First-principles data

LAK + Boltzmann transport predicts that I4/mmm Pt2Si(112) under a thin melt-quenched Al2O3 layer (layer of 51 atoms per nm², mean of 2 samples, 137 Å² surface cell) (remark: the same calculation in r2SCAN missed its lab check on pure metals; a learned potential made the layer) has a diffuse scattering fraction 1 - p (0 for specular scattering) of 0.865, a Δρ·d per surface, thick-film limit, averaged over current directions of 25.92 μΩ cm nm, a one surface's contribution to (ρ − ρ_0)d in a thick film with current along [11-1] of 24.31 μΩ cm nm and a one surface's contribution to (ρ − ρ_0)d in a thick film with current along [1-10] of 27.47 μΩ cm nm.